* amorphous oxide with a metal composition of In:Ga:Zn = 3:1:1, O atom (bonded to 2 In and 2 Zn at 1.97 to 2.14 Å), melt-quench model no. 6, without defects: HSE06 on r²SCAN geometries (remark: such values missed their lab check; a learned potential made the glass) NQCC C_Q for ¹⁷O 3.32 MHz
* BiSbTe3 (P2/m), Cu on Bi's site, an ordered alloy: DD-RSH-CAM (remark: a further charge may be stable; this method missed its lab check) max. stable charge state q 0.00 e, lowest thermodynamically stable charge state -2 e
* α-Ga2O3 (R-3c) containing 2.6×10²¹ cm⁻³ substitutional Zr on Ga sites (6.25% site fraction), periodic charge-neutral doping, pristine r2SCAN lattice constants, SOC not included: TASK on r²SCAN geometries (remark: not checked against measurements; dopant states pin the Fermi level, so the carrier count is an estimate) VBM energy of the doped crystal relative to the pristine VBM, after alignment at the host cores -0.136 eV, fraction of spectral weight preserved at the valence band edge 92 %, Zr character at the top of the valence band 0.2 %, host-core-aligned shift of the conduction band minimum (CBM) with doping 0.103 eV, unfolded spectral weight of the conduction band minimum 93 %, Zr share of the CB edge 0.8 %
* amorphous indium zinc oxide with an atomic In:Zn ratio of 1:1, O atom (bonded to 1 In and 3 Zn; 3.75 Å from the defect) at interstitial H (charge +1; as a hydroxyl; nearest metals Zn at 2.5 Å, Zn at 2.6 Å, Zn at 2.6 Å, In at 2.6 Å and In at 2.8 Å): r²SCAN (remark: not checked against measurements; a learned potential made the glass; without the cell's charged background, about 0.2 eV higher per unit of positive charge; with the core hole its sign may differ) ΔEB(O 1s, initial state) with respect to the pristine-film O average 0.51 eV, initial-state chemical shift of the O 1s XPS binding energy from the same atom's defect-free value 0.17 eV
* SiH3CH3 adsorbed on Ru/Si-terminated CsCl-type RuSi(110) precovered with 3.1 PF3 per nm², surface cell area 0.97 nm²: rev-vdW-DF2 (remark: this method missed its lab check on clean surfaces; it may split as it lands) ΔE_ads (negative for stable adsorption) -1.33 eV, E_ads − E_ads(clean surface), positive if weaker 0.32 eV
* Te diffusion along the coincidence interface between Rh (111) and the Al-terminated (0001) face of α-Al2O3, coincidence-site match of 3:1 surface cells, θ = 30°, Al2O3 strain -2.2%, -2.2%: GGA-PBEsol (remark: the same calculation in r2SCAN missed its lab check; an idealized interface; the cell's two interfaces act on each other across the thin layer) energy of Te in the substitutional position above its ground-state configuration there 0.41 eV, ΔE(Te_Rh–V_Rh) vs. the lowest-energy Te configuration there 0.00 eV
* amorphous gallium zinc oxide with an atomic Ga:Zn ratio of 1:5, O atom (bonded to 4 Zn; 2.71 Å from the defect) at an O vacancy with one H 2.4 Å away (charge -1; as H on metal; the missing O was bonded to 4 Zn; the metals nearest to the vacant site are Zn at 1.6 Å, Zn at 1.6 Å, Zn at 1.8 Å, Zn at 2.3 Å and Zn at 3.2 Å): LAK on r²SCAN geometries (remark: such values missed their lab check; a learned potential made the glass; the structure isn't a minimum in HSE06; it may ionize in a larger cell; metals trap two of the electrons, and in HSE06 such forms are almost never as stable as charge +1) NQCC C_Q for ¹⁷O 3.21 MHz
* a layer of atomic N on the Mo/Si-terminated tetragonal MoSi2(110) surface, 9.3 N atoms/nm²: rev-vdW-DF2 (remark: this method missed its lab check on pure metals; the layer reconstructs the surface, and other reconstructions may be lower; metastable, as a structure with another adatom moved lies lower) mean adsorption energy per N atom, N taken from gaseous NH3 minus 3/2 H2, negative if exothermic 0.23 eV
* amorphous oxide with a metal composition of In:Ga:Zn = 1:3:2, Ga atom (bonded to 4 O at 1.82 to 1.90 Å), melt-quench model no. 6, without defects: r²SCAN (remark: such values missed their lab check; a learned potential made the glass) quadrupole interaction constant C_Q of the ⁷¹Ga nucleus 15.4 MHz, EFG asymmetry parameter η 0.67
* AlN(10-10) with one OH adsorbed at each top-layer Al site and one H at each top-layer N site, Si atom (bonded to 4 Cl, and to 2 O of the surface) of intact adsorbed SiCl4, adsorbed at an areal density of 1.08/nm²: PBEsol ΔSCF on r²SCAN+rVV10 geometries (remark: its lab check passed, but had no case like this; the surface is metastable, as it has a lower form; at best metastable, as a reacted form is lower) Si 2p3/2 BE (vs. E_vac of the adsorbate-free surface, one-point calibration to experiment) 107.76 eV
* M-phase (P21/c) Hf0.5Zr0.5O2 (011) film with 8 layers of metal ions and vacuum on both sides, Hf/Zr in alternate layers, double-sided adsorption, 3 HCl per side, cell area 38 Å²: LDA on r²SCAN+rVV10 geometries (remark: not checked against measurements) surface energy σ (mean of both faces, relative to the crystal and free HCl at 0 K) -0.53 J/m², total energy referenced to the bulk monoclinic (P21/c) crystal and isolated HCl molecules at T = 0 K -154.1 meV per cation, integral adsorption energy per HCl, starting from the uncovered film (negative for exothermic uptake) -1.785 eV
* α-cristobalite SiO2(101) slab with 4.9 single Si–OH groups per square nanometer of surface, reaction O-AlMe(OiPr)* + NH3 → O-AlMe(NH2)* + iPrOH (co-reactant's ligand exchange; following O-H* + AlMe2(OiPr) → O-AlMe(OiPr)* + CH4; the grafted Al is bonded to one O and one OH of the surface), 1.63 nm² supercell: r²SCAN+rVV10 saddle-point distance R(Al···N) of the bond formed in the reaction 1.91 angstrom, H-O distance at the transition state (a bond that the reaction forms, shorter of two) 1.02 Å, H-O distance at the transition state (a bond that the reaction forms, longer of two) 1.14 Å, saddle-point distance R(N···H) of the bond broken in the reaction 1.40 angstrom, saddle-point distance R(O···H) of the bond broken in the reaction 1.51 angstrom, saddle-point distance R(Al···O) of the bond broken in the reaction 1.85 angstrom
* hexagonal La2O3, complex formed by Y substituting for La and Al substituting for La (YLa–AlLa), charge -1, spin 1/2, about Cs symmetry, nucleus: La with 7 O at 2.36 to 2.72 Å, 6.96 Å from the atom with the most spin: PBEsol on HSE06 geometries (remark: the isotropic part lacks core polarization) ¹³⁹La isotropic hyperfine coupling constant 12.6 MHz, lanthanum-139 axial hyperfine parameter b (with A∥ = a + 2b) -0.34 MHz
* single indium adatom supported on monolayer SnS2 in the 1T phase, non-reacted adsorption configuration: GGA-PBEsol (remark: the same calculation in r2SCAN+rVV10 missed its lab check) adatom binding energy Eb, free-atom reference (positive = bound) 2.57 eV
* Zr (P63/mmc), dissolved Li: r²SCAN (remark: this method missed its lab check on differences between solutes) activation energy for vacancy-mediated diffusion at equilibrium, referenced to the most stable site 2.83 eV
* Ru(chd)(CO)3 adsorbed on Ru(10-15) precovered with 5.9 O per nm², 1.69 nm² cell, chd: 1,3-cyclohexadiene: rev-vdW-DF2 (remark: this method missed its lab check on clean surfaces; a ligand is bound by another atom than usual; the layer rearranges into a higher form than its reference, and a lower one may exist; an adsorbed state may be short-lived; it may split as it lands; the search may have missed a lower arrangement of the layer; it binds differently on the clean surface) E_ads − E_ads(clean surface), positive if weaker 1.86 eV
* cubic Y2O3 (Ia-3, no. 206), bixbyite-type, [110] tensile loading, all other stress components relaxed: r²SCAN true stress σ at a tensile strain of 1% 1.77 GPa, true stress σ at a tensile strain of 2.5% 4.27 GPa, true stress σ at a tensile strain of 5% 8.16 GPa, true stress σ at a tensile strain of 7.5% 11.6 GPa, true stress σ at a tensile strain of 10% 14.6 GPa, true stress σ at a tensile strain of 12.5% 17.0 GPa
* lone Mn ad-atom on Ti(0001): transition-state theory on r²SCAN+rVV10 with PBEsol's prefactor (remark: this method missed its lab check on barriers; functionals disagree on its spin; only a scale, as the barrier is under 3 kT) rate constant k_hop(25 °C) per path, easiest direction 2.9e+11 s⁻¹, rate constant k_hop(100 °C) per path, easiest direction 5.1e+11 s⁻¹, rate constant k_hop(250 °C) per path, easiest direction 1e+12 s⁻¹, rate constant k_hop(400 °C) per path, easiest direction 1.4e+12 s⁻¹
* rhombohedral perovskite LaAlO3, complex formed by an O vacancy defect and Mg substituting for Al (VO–MgAl), in the q = +1 charge state: r²SCAN (remark: such values missed their lab check) initial-state shift in O 1s core-electron binding energy (ΔCEBE) from its perfect-crystal value, for a single atom 3.4 Å from the defect center 0.45 eV, initial-state shift in O 1s core-electron binding energy (ΔCEBE) from its perfect-crystal value, for a single atom 4.8 Å from the defect center 0.49 eV
* N diffusion along the Σ11 (113)[1-10] symmetric tilt grain boundary in fcc Ir: RPBE (remark: the same calculation in r2SCAN missed its lab check) energy of N in the substitutional position above its ground-state configuration there 0.69 eV, interstitial nitrogen energy relative to the most stable nitrogen state there 0.00 eV
* adsorbate-free β-Si3N4(10-10), Si atom (bonded to 2 H and 2 Cl) of intact adsorbed SiH2Cl2, adsorbed at an areal density of 0.76/nm²: r²SCAN ΔSCF on r²SCAN+rVV10 geometries (remark: its lab check passed, but had no case like this; at best metastable, as a reacted form is lower) Si 2p3/2 BE (vs. E_vac of the adsorbate-free surface, one-point calibration to experiment) 108.43 eV, Si 2p3/2 binding energy shift relative to the substrate peak 1.04 eV, Si 2p3/2 initial-state shift vs. the substrate line 0.89 eV, final-state contribution to the Si 2p3/2 core-level shift relative to the substrate peak 0.15 eV
* amorphous indium gallium oxide with an atomic In:Ga ratio of 1:5, Ga atom (bonded to 4 O; to 5 O without the defect; 3.33 Å from the defect) at interstitial H (charge +1; as a hydroxyl; nearest metals Ga at 2.5 Å, In at 2.6 Å, Ga at 2.6 Å, Ga at 2.7 Å and In at 2.8 Å): HSE06 on r²SCAN geometries (remark: such values missed their lab check; a learned potential made the glass; the sign means little, as η is near 1) quadrupole interaction constant C_Q of the ⁷¹Ga nucleus 21.6 MHz
* clean (100) face of silicon with p(2×2)-ordered buckled dimers, band of the C-H stretch of CH3 bonded to N (the lower in wavenumber of 2 such; one mode per cell) at the reacting site after the step HfCp(NMe2)3 → Hf(C5H5)(NMe2)2* + NMe2*, cell area 1.2 nm²: rev-vdW-DF2 (remark: the product may have lower forms) vibrational frequency in the harmonic approximation 2824 cm^-1
* bare tetragonal SrTiO3(001), TiO2-ended, ordered monolayer of the sulfonic acid C6H6O3S (R-SO3H → RSO3* + H*, R = phenyl, H* on a surface anion), 3.3 molecules per nm², 1 per cell: BEEF-vdW on rev-vdW-DF2 geometries (remark: not checked against measurements) reaction energy per molecule relative to the uncoated surface and gas-phase molecules (negative = favorable) -2.60 eV